- MgO, titanium-for-magnesium substitution, charge 0, spin 1, about C2h symmetry, nucleus: Ti with 6 O at 2.14 to 2.19 Å, part of the defect and with the most spin: HSE06 (remark: not checked against measurements) quadrupole coupling constant eQV_zz/h for titanium-47 -37.2 MHz, asymmetry parameter η 0.30
- tetragonal SrTiO3 (space group I4/mcm), molybdenum-for-titanium substitution, charge 0, spin 1, about C4h symmetry, nucleus: Ti with 6 O at 1.93 to 2.00 Å, 3.93 Å from the atom with the most spin, mean of 4 alike: DD-PBE0 on HSE06 geometries (remark: not checked against measurements; some of the distortion may be the host's own) quadrupole coupling constant eQV_zz/h for titanium-47 4.76 MHz
- rutile TiO2 (space group P4_2/mnm), silver-for-titanium substitution, charge 0, spin 1/2, about D2h symmetry, nucleus: Ti with 6 O at 1.90 to 2.01 Å, 3.6 Å from the atom with the most spin, mean of 4 alike: r²SCAN on HSE06 geometries (remark: not checked against measurements; this charge is never the stable one) quadrupole coupling constant eQV_zz/h for titanium-47 -24.6 MHz
- ferroelectric orthorhombic HfO2, titanium–oxygen defect pair (Ti(Hf)–O(i)), charge -1, spin 1/2, about C1 symmetry, nucleus: Ti with 7 O at 1.86 to 2.44 Å, part of the defect, 2.96 Å from the atom with the most spin: DD-PBE0 on HSE06 geometries (remark: not checked against measurements; this charge is never the stable one; the electron may be partly the host's own) quadrupole coupling constant eQV_zz/h for titanium-47 39.7 MHz
- HfZrO4 (space group Pc), titanium–hydrogen defect pair (Ti(Hf)–H(i)), polar orthorhombic phase, Hf and Zr in alternate (001) planes, charge 0, spin 1/2, about C1 symmetry, nucleus: Ti with 7 O at 2.08 to 2.36 Å and 1 H at 2.30 Å, part of the defect and with the most spin: DD-PBE0 on HSE06 geometries (remark: not checked against measurements) quadrupole coupling constant eQV_zz/h for titanium-47 56.1 MHz
- AlN, titanium–hydrogen defect pair (Ti(Al)–H(i)), charge -1, spin 1/2, about Cs symmetry, nucleus: Ti with 1 H at 1.73 Å and 4 N at 1.99 to 2.13 Å, part of the defect and with the most spin: HSE06 (remark: not checked against measurements) quadrupole coupling constant eQV_zz/h for titanium-47 -58.0 MHz, asymmetry parameter η 0.13
- hexagonal La2O3 (space group P-3m1), Ti on La's site, charge 0, spin 1/2, about Cs symmetry, nucleus: Ti with 4 O at 1.91 to 2.03 Å, part of the defect and with the most spin: PBEsol on HSE06 geometries (remark: not checked against measurements) quadrupole coupling constant eQV_zz/h for titanium-47 -29.7 MHz